{"formula": "spinel ZnAl2Se4", "xc": "G0W0 from r2SCAN (with r2SCAN's spin-orbit coupling added)", "calculated lowest direct energy gap at the G0W0 level including spin–orbit interaction [eV]": 2.87, "smallest vertical gap minus band gap by single-shot GW including spin-orbit effects [eV]": 0.00}
{"formula": "ordered Hf0.75Zr0.25O2", "sg": "P1", "xc": "G0W0 from r2SCAN (with r2SCAN's spin-orbit coupling added)", "calculated lowest direct energy gap at the G0W0 level including spin–orbit interaction [eV]": 6.46, "smallest vertical gap minus band gap by single-shot GW including spin-orbit effects [eV]": 0.29}
{"formula": "Hg2SiTe4", "sg": "I-4", "xc": "G0W0 from r2SCAN (with r2SCAN's spin-orbit coupling added)", "calculated lowest direct energy gap at the G0W0 level including spin–orbit interaction [eV]": 1.14, "smallest vertical gap minus band gap by single-shot GW including spin-orbit effects [eV]": 0.00}
{"formula": "ZnSiF6", "sg": "R-3", "xc": "G0W0 from r2SCAN (with r2SCAN's spin-orbit coupling added)", "calculated lowest direct energy gap at the G0W0 level including spin–orbit interaction [eV]": 11.60, "smallest vertical gap minus band gap by single-shot GW including spin-orbit effects [eV]": 0.24}
{"formula": "Pb2IBrF2", "sg": "P4/nmm", "xc": "G0W0 from r2SCAN (with r2SCAN's spin-orbit coupling added)", "calculated lowest direct energy gap at the G0W0 level including spin–orbit interaction [eV]": 3.20, "smallest vertical gap minus band gap by single-shot GW including spin-orbit effects [eV]": 0.00}
{"formula": "BaZnO2", "sg": "P3_121", "xc": "G0W0 from r2SCAN (with r2SCAN's spin-orbit coupling added)", "calculated lowest direct energy gap at the G0W0 level including spin–orbit interaction [eV]": 4.40, "smallest vertical gap minus band gap by single-shot GW including spin-orbit effects [eV]": 0.02}
{"formula": "Cd3Al2Ge3O12", "sg": "Ia-3d", "xc": "G0W0 from r2SCAN (with r2SCAN's spin-orbit coupling added)", "calculated lowest direct energy gap at the G0W0 level including spin–orbit interaction [eV]": 5.03, "smallest vertical gap minus band gap by single-shot GW including spin-orbit effects [eV]": 0.10}
{"formula": "Y4N2Se2S", "sg": "C2/m", "xc": "G0W0 from r2SCAN (with r2SCAN's spin-orbit coupling added)", "calculated lowest direct energy gap at the G0W0 level including spin–orbit interaction [eV]": 2.76, "smallest vertical gap minus band gap by single-shot GW including spin-orbit effects [eV]": 0.05}